Calculated properties

| Formula | Space group | Case | Functional | Remark | Result |
|---|---|---|---|---|---|
| Ba3CaPd2O6 | C2 | - | DFT (PBEsol) | - | mean atomic volume 16 Å^3/atom |
| monoclinic YLuO₃ | Cm, No. 8 | barium at the lutetium position (site 2 of 3), 1 out of 6 | r2SCAN meta-GGA | - | total magnetic moment per cell 1 μB; largest local magnetic moment (spin contribution) 0.484 μB |
| tetragonal LaTaGe | P4/nmm, No. 129 | silicon at the germanium position, 1 out of 8 | r2SCAN meta-GGA | - | substitution energy E_sub 0.1 eV |
| orthorhombic CsZnAgS₂ | Cmme, No. 67 | - | r2SCAN meta-GGA | - | median optical transition energy E_med 6.271 eV |
| tetragonal Co₂Ni | I4/mmm, No. 139 | - | DFT (PBEsol) | - | mean atomic volume 10 Å^3/atom |
| rhombohedral K₂MnGeF₆ | R3̄, No. 148 | - | PBEsol+U | - | magnetization M 0.5 μB per atom |
| tetragonal Y₂CoPtC | P4/mmm, No. 123 | copper at the cobalt position, 1 out of 6 | HSE06 hybrid DFT | doubtful: it includes the strain energy of another functional's geometry | substitution energy E_sub 0.3 eV |
| monoclinic Na₂HOBr | P2₁/m, No. 11 | (010) surface plane, 7.4 Å thick film | HISS+SOC | - | conduction band minimum below the vacuum level 1.6 eV |
| cubic perovskite potassium trifluorocuprate(II) | - | chlorine at the fluorine position, 16.7% Cl-doped | HSE06 hybrid DFT | doubtful: the cells may differ in a second way, such as a distortion that only some of them made, so their differences needn't come from the stated change | DOS near EF (about ±0.4 eV) 0.145 states/eV per atom |
| tetragonal MgNb₂Ir₂ | P4/mbm, No. 127 | (100) surface plane, 15.3 Å thick film | HSE06 hybrid DFT | - | calculated energy band gap 0.0 eV |
| orthorhombic In₂Ga₂Al₃Sb₇ | Imm2, No. 44 | zinc at the aluminum position (site 1 of 2), 1 out of 6 | r2SCAN meta-GGA | - | a-axis length 4.417 Å; cell parameter along the b axis 31.11 Å; unit-cell parameter c 6.243 Å; average nearest-neighbor distance at the 4-coordinate dopant site 2.638 Å; atomic volume change ΔΩ/Ω0 -0.469 % |
| hexagonal Li₂Ba₂SbBi | P6̄m2, No. 187 | selenium at the bismuth position, 1 out of 4 | r2SCAN+D3(BJ)+SOC | - | substitution energy E_sub -1.0 eV |
| tetragonal Ru₂CoAl₂ | I4/mmm, No. 139 | (001) surface plane, 14.0 Å thick film | HSE06 hybrid DFT | doubtful: it includes the strain energy of another functional's geometry | surface energy 1.3 J m⁻² |
| Cd5ZnTe6 | R3 | Cl substituting for Te (site 3 of 4), 1 in 12 | PBEsol+D3(BJ) | doubtful: it includes the strain energy of another functional's geometry | substitution energy E_sub 0.0 eV |
| trigonal Ba₃MnGe₂O₈ | P3̄m1, No. 164 | neutral oxygen monovacancy (2-fold site), 28-atom host supercell | TASK | - | total magnetic moment per cell 10 μB; largest local magnetic moment (spin contribution) 4.627 μB |
| monoclinic Sr₄RhPt | C2/c, No. 15 | (001) surface plane, 5.6 Å thick film | SevenNet-l3i5 (machine-learned potential) | - | surface energy 0.1 J m⁻² |